DFT results

| compound | symmetry | method | remark | excess enthalpy over a mechanical mixture of Fm-3m NaI and Fm-3m LiI [meV atom⁻¹] |
|---|---|---|---|---|
| LiNa3I4 | Pm-3m | SevenNet-0 (machine-learned potential) | doubtful: the cell and its end members may not have kept one structure | 14.72 |